Calculations on Si-Si bond cleavage by aqueous HF2⁻ in the Si(OSiH3)(SiH3)2-SiH3 cluster model of silicon beneath its native oxide (1 M etchant, 3 more waters treated explicitly, associative channel) with ωB97M-V/SMD//B3LYP-D4 (remark: this method missed its lab check) yield an E_el(product complex) − E_el(separated reactants) of -154.4 kJ/mol.
Calculations on substitutionally Nb-doped HfS2 (P-3m1, 2.08% of Hf sites, 3.1×10²⁰ cm⁻³) (bulk layered crystal, periodic array of neutral dopants, at the undoped r2SCAN+rVV10 lattice, a competing form, site symmetry -3m) with r²SCAN+rVV10 (remark: not checked against measurements) yield an energy relative to the preferred form with site symmetry 2/m of 0.040 eV, an average distance from Nb to its nearest neighbors of 2.510 Å, a displacement Δr of Nb relative to the host lattice site of 0.00 Å and a spin magnetic moment per dopant atom of 1 Bohr magnetons.
With DD-RSH-CAM, we obtain for a lithium dopant on a scandium site in cubic scandium oxide (Wyckoff 8a site, 6-fold coordinated by O, mean neighbour distance 2.12 Å) a d_min(Li–O), q = +3 of 1.94 Å, a Li displacement from the ideal lattice site, charge state +3 of 0.94 Å, a d_min(Li–O), q = +2 of 1.91 Å, a Li displacement from the ideal lattice site, charge state +2 of 0.79 Å, a d_min(Li–O), q = -1 of 1.99 Å and a Li displacement from the ideal lattice site, charge state -1 of 0.26 Å.
With HISS + transition-state theory with a kT/h prefactor, we obtain for a Ga dangling bond (backed by three N) near the interface of SiO2 on the polar faces of Al0.25Ga0.75N (0.6 Å into the Al0.25Ga0.75N from interface 1, the metal face, (0001), of Al0.25Ga0.75N against SiO2, total charge 0, reaction: among the atoms of Ga-H + H2O, a step that breaks Ga-H, Ga-O and O-H and forms Al-O, Ga-O and H-H) (remark: one path at one site in one model; a more direct path may be much lower; may include a change elsewhere in the stack; not checked against measurements) a log10(k_forward [s⁻¹]), ZPE included, at 125 °C of -3.9, a log10(k_forward [s⁻¹]), ZPE included, at 400 °C of 3.2, a decadic logarithm of the ZPVE-corrected rate constant of the reverse reaction in s⁻¹ at 125 °C of 9.3 and a decadic logarithm of the ZPVE-corrected rate constant of the reverse reaction in s⁻¹ at 400 °C of 11.0.
Calculations on MoCp2Cl2 adsorbed on Mo(110) precovered with 3.4 C2H5 per nm² (surface cell area 1.75 nm²) with RPBE//rev-vdW-DF2 (remark: the same calculation in rev-vdW-DF2 missed its lab check on clean surfaces; an adsorbed state may be short-lived; it may split as it lands) yield an adsorption energy E_ads (negative = bound) of 0.07 eV and a change in E_ads with respect to the pristine surface (positive = less strongly bound) of 1.00 eV.
With PBEsol on HSE06 geometries, we obtain for a niobium dopant on a hafnium site adjacent to a magnesium dopant on a hafnium site in monoclinic hafnium oxide (-2 charge state, S = 1/2, symmetry close to C1) a total hafnium spin population of 0.08 electrons, a total magnesium spin population of 0.00 electrons, a total niobium spin population of 0.68 electrons and a total oxygen spin population of 0.23 electrons.
With HSE06 on r²SCAN geometries, we obtain for an O atom (bonded to 2 In and 2 Zn; 3.45 Å from the defect) at an O vacancy with one H 2.2 Å away (charge -1; as H on metal; the missing O was bonded to 4 Zn; the metals nearest to the vacant site are Zn at 1.6 Å, Zn at 1.6 Å, Zn at 1.9 Å, Zn at 2.3 Å and Zn at 3.4 Å) in amorphous In-Zn oxide (In:Zn = 1:5) (remark: such values missed their lab check; a learned potential made the glass; it may ionize in a larger cell; metals trap two of the electrons, and in HSE06 such forms are almost never as stable as charge +1) a ¹⁷O QCC (C_Q) of 2.27 MHz.
Calculations on the F interstitial at a ⟨100⟩ edge dislocation in tantalum (space group Im-3m, No. 229) (dislocation with b = ⟨100⟩ lying along ⟨011⟩ in the (011) slip plane, defect–image distance 9.3 Å along the line) with DFT (PBEsol) yield a d_NN(F) in the bulk of 2.06 Å and a Löwdin charge of F in the bulk of -0.29 e.
Calculations on the reaction Si-H* + Zr(MeCp)2Me(OMe) → Si-Zr(MeCp)2(OMe)* + CH4 (ligand exchange on a hydrogen-ended surface) on H-terminated Si(100)-(2×1) with one H per dimer atom (1.18 nm² supercell) with transition-state theory on r²SCAN+rVV10 (remark: not checked against measurements; crowded by its periodic images) yield a base-10 logarithm of the forward reaction rate constant (s⁻¹) from the adsorbed complex at 100 °C of -3.4, a base-10 logarithm of the forward reaction rate constant (s⁻¹) from the adsorbed complex at 200 °C of 0.1, a base-10 logarithm of the forward reaction rate constant (s⁻¹) from the adsorbed complex at 300 °C of 2.3 and a base-10 logarithm of the forward reaction rate constant (s⁻¹) from the adsorbed complex at 400 °C of 3.9.
With LAK on r²SCAN geometries, we obtain for an O atom (bonded to 1 Ga and 3 Zn; 3.29 Å from the defect) at interstitial H (charge +1; as a hydroxyl; nearest metals Zn at 2.5 Å, Zn at 2.5 Å, Zn at 2.5 Å, Zn at 2.8 Å and Zn at 2.8 Å) in amorphous Ga-Zn-O with Ga:Zn = 1:2 (remark: such values missed their lab check; a learned potential made the glass; the sign means little, as η is near 1) a ¹⁷O QCC (C_Q) of -3.34 MHz.
With HSE06 on r²SCAN geometries, we obtain for an O atom (bonded to 1 In and 3 Ga; to 1 In and 2 Ga without the defect; 2.65 Å from the defect) at an O vacancy (charge +2; the missing O was bonded to 3 Ga; nearest metals Ga at 1.8 Å, Ga at 2.1 Å, Ga at 2.8 Å, In at 3.1 Å and Ga at 3.5 Å) in amorphous In-Ga-O with In:Ga = 1:2 (remark: such values missed their lab check; a learned potential made the glass; the sign means little, as η is near 1) a ¹⁷O QCC (C_Q) of 1.95 MHz.
With LAK on r²SCAN geometries, we obtain for an O atom (bonded to 3 Ga; 3.60 Å from the defect) at an O vacancy (charge +2; the missing O was bonded to 2 In and 2 Ga; nearest metals Ga at 2.0 Å, Ga at 2.1 Å, In at 2.4 Å, In at 2.5 Å and Ga at 3.2 Å) in amorphous In-Ga-O with In:Ga = 1:1 (remark: such values missed their lab check; a learned potential made the glass) a ¹⁷O QCC (C_Q) of 5.66 MHz.